DFT results

crystal; space group; system; method; remark; result
monoclinic hafnium(IV) oxide; P21/c; Sr-for-Hf substitution next to a N-for-O substitution, q = +2, S = 1/2, 3-fold coordinated O site with a mean Hf–O distance of 2.08 Å, approximate C1 symmetry; DD-PBE0 on HSE06 geometries; -; "combined contribution of all hafnium atoms to the net spin magnetisation 0.02 electrons; combined contribution of all nitrogen atoms to the net spin magnetisation 0.68 electrons; combined contribution of all oxygen atoms to the net spin magnetisation 0.30 electrons; combined contribution of all strontium atoms to the net spin magnetisation 0.00 electrons"
near-interface Si dangling bond (back bonds: 2 Si, 1 O) in Al2O3 on Si(001); -; 0.6 Å into the Si from interface 2, the lower (001) face of Si against Al2O3, total charge 0, reaction: Si-H + HF → Si-F + H2; r²SCAN; "one path at one site in one model; not checked against measurements"; "initial-state energy relative to the isolated neutral passivated site and gas-phase HF 0.02 eV; final-state energy relative to the isolated neutral passivated site and gas-phase HF -1.16 eV; total-energy change from separated reactants to separated products -1.36 eV"